DFT results

C6La2Sr (P21/c, no. 14), temperature: 900, phases: crystal by r²SCAN -> volume of the crystal at 900 K, by ab initio dynamics 17.53 Å³ per atom